Computed values

At the DFT-r2SCAN level, Re solute atom at the [11̄0]-axis Σ11 symmetric tilt CSL boundary on the (113) plane of fcc Cu (Cu substitutional site, 1.2 Å off the boundary plane, 1 solute/0.85 nm²) (remark: this method missed its lab check) shows a segregation energy from substitutional solution in bulk copper (negative when the solute is bound) of 0.07 eV.

At the DFT-r2SCAN level, Li segregant at the N-terminated Cu(111)/TiN(111) coincidence interface (solute on the most open Cu site, one per 0.66 nm², 4:3 cell match, 30° rotation, TiN strain -2.4% and -2.4%) (remark: not checked against measurements; an idealized interface, with no sites tried inside the TiN) shows a segregation energy from substitutional solution in bulk copper (negative when the solute is bound) of -0.03 eV.

At the DFT-r2SCAN level, Ir at the coincidence interface of Cu(111) with β-Si3N4(0001) (one solute atom per 0.50 nm², matched at 9:1 surface cells, rotated by 0°, Si3N4 strained by -0.3% and -0.3%) (remark: not checked against measurements; an idealized interface, with no sites tried inside the Si3N4) shows a minimum segregation energy over all sites, relative to a substitutional site in bulk Cu (negative if bound) of -0.31 eV.

At the DFT-r2SCAN level, V at the Cu/TaN coincidence phase boundary, (111) plane of Cu against the Ta-terminated (0001) plane of WC-type TaN (solute occupying the most compressed Cu site, one per 0.66 nm², surface cells matched 4:3, rotated by 30°, TaN strained -0.6% and -0.6%) (remark: not checked against measurements; an idealized interface, with no sites tried inside the TaN) shows a segregation energy from substitutional solution in bulk copper (negative when the solute is bound) of -0.13 eV.

At the DFT-r2SCAN level, interfacial Ga in the Cu(111)/SiO₂(0001) coincidence interface (crystalline SiO₂, α-quartz structure, O-terminated) (lowest-energy interstitial site, 1 solute per 0.66 nm², 4:1 surface-cell coincidence, twist 0°, SiO₂ strain 2.8% and 2.8%) (remark: not checked against measurements; an idealized interface, with no sites tried inside the SiO2) shows a segregation energy from substitutional solution in bulk copper (negative when the solute is bound) of -0.03 eV.

According to r2SCAN+rVV10, Ti at the coincidence interface of Cu(111) with two sheets of 2H-MoS2 (solute on an Cu site, 3.1 Å from the interface, 1.04 nm²/solute, 19:12 matched surface cells, rotated 6.6°, MoS₂ strained by -0.2%/-0.2%) (remark: not checked against measurements; an idealized interface, with no sites tried inside the MoS2) has a segregation energy from substitutional solution in bulk copper (negative when the solute is bound) of -0.19 eV.

According to DFT-r2SCAN, Mo at the coincidence interface of Cu(111) with N-terminated wurtzite AlN(000-1) (one solute atom per 0.72 nm², matched at 13:9 surface cells, rotated by 13.9°, AlN strained by -2.2% and -2.2%) (remark: not checked against measurements; an idealized interface, with no sites tried inside the AlN; the cell's two interfaces act on each other across the thin layer) has a minimum segregation energy over all sites, relative to a substitutional site in bulk Cu (negative if bound) of -0.96 eV.

According to DFT-r2SCAN, Au at the coincidence interface of Cu(111) with Ta-terminated trigonal Ta2N(0001) (substituting on the most open Cu site, one solute atom per 0.72 nm², matched at 13:9 surface cells, rotated by 13.9°, Ta2N strained by -1.2% and -1.2%) (remark: not checked against measurements; an idealized interface, with no sites tried inside the Ta2N) has a segregation energy from substitutional solution in bulk copper (negative when the solute is bound) of 0.06 eV.

At the RPBE level, Fe at the coincidence interface between Cu(111) and bcc Ta(110) (Γ = 1/0.78 atoms/nm², 14:10 interface supercell, twisted by 10.2°, Ta lattice strained 3.1% and -2.7%) (remark: not checked against measurements; an idealized interface, with no sites tried inside the Ta) shows a minimum segregation energy over all sites, relative to a substitutional site in bulk Cu (negative if bound) of -0.34 eV.

At the DFT-r2SCAN level, the Cu(111)/Si-terminated 3C-SiC(111) coincidence interface containing Nb (one solute per 0.72 nm² of interface, lattice-matched at 13:9 surface cells with a 13.9° twist, mismatch strain of -1.4% and -1.4% taken up by SiC) (remark: not checked against measurements; an idealized interface, with no sites tried inside the SiC) shows a minimum segregation energy over all sites, relative to a substitutional site in bulk Cu (negative if bound) of -1.22 eV.

According to DFT-r2SCAN, zirconium segregated at the Cu(111)∥Ti(0001) coincidence interface (Cu-site substitution (most open site), one solute atom every 0.66 nm², 4:3 lattice match of surface cells, rotated 30°, Ti under -0.6% and -0.6% strain) (remark: not checked against measurements; an idealized interface, with no sites tried inside the Ti) has a segregation energy from substitutional solution in bulk copper (negative when the solute is bound) of -0.12 eV.